Compound; Symmetry; System; Functional; Remark; Result
Gd2CuO4; Cmce; -; r2SCAN; -; "electronic density of states near the Fermi level (within about 0.4 eV) 0.119 states/eV per atom; spin polarization near the Fermi level -3.48 %; maximum atom-resolved spin moment 6.907 μB"
TaCuGe; Pnma, #62; neutral Vac_{Ge}, 24-atom cell; LDA; -; electronic density of states near the Fermi level (within about 0.4 eV) 0.375 states/eV per atom
Ba3LaAg4; P4/mmm, #123; (110) face, 13.9 Å film; HSE06; -; workfunction 2.42 eV
Pb2O3; Pnma, #62; (001) face, 5.9 Å film; PBEsol; -; theoretical min. direct gap 1.360 eV
La2Se2HF; P-6m2, #187; neutral Vac_{La} (next to 3 F), 24-atom cell; M06-SX; doubtful; "cell spin magnetic moment 3 μB; maximum atom-resolved spin moment 0.271 μB"
CaScSe2; P4/mmm; -; r2SCAN; -; E_f -1.99 eV per atom
Nb3Ir; Pm-3n; Ge substituting for Nb, 1 in 24; SevenNet-0 (machine-learned potential); -; substitutional energy 0.55 eV
scheelite-type CaMoO4; I41/a; Pb substituting for Mo, 1 in 8; SCAN+rVV10; doubtful: it includes the strain energy of another functional's geometry; substitutional energy 10.02 eV
NiS2; Pnnm, #58; (100) face, 9.0 Å film; LDA; -; electronic density of states near the Fermi level (within about 0.2 eV) 0.739 states/eV per atom
Ti6CSb2; Fm-3m, #225; (111) face, 4.8 Å film; LDA; -; theoretical band gap E_g 0.00 eV
Ti3Ru2; P4/mmm, #123; -; PBEsol; -; "c33 310.4 GPa; c44 88.33 GPa; Hill-averaged Poisson ratio 0.285; aggregate compressional wave velocity V_P 6.440 km/s; speed of sound (shear waves, polycrystal) 3.531 km/s; elastic Debye temperature θ_D 479.8 K"
RuCo2PtAl4; R-3m; neutral Co vacancy, 32-atom cell, from the pure elements; r²SCAN+rVV10; doubtful; E_f 0.88 eV
Cs2K2CdP2; R-3m, #166; (11-20) face, 5.8 Å film; r2SCAN; -; electron affinity χ 1.21 eV
La2O; P4/mmm, #123; neutral Vac_{La} (14-fold site), 24-atom cell; PBEsol; -; electronic density of states near the Fermi level (within about 0.4 eV) 0.901 states/eV per atom
Ba2SrGa; P4/mmm, #123; (110) face, 11.6 Å film; r2SCAN; -; electronic density of states near the Fermi level (within about 0.2 eV) 0.967 states/eV per atom
Sr2Ni4SnSb3; P-4m2, #115; neutral Vac_{Ni} (site 2 of 3), 30-atom cell, from the pure elements; r²SCAN+rVV10; -; E_f 0.22 eV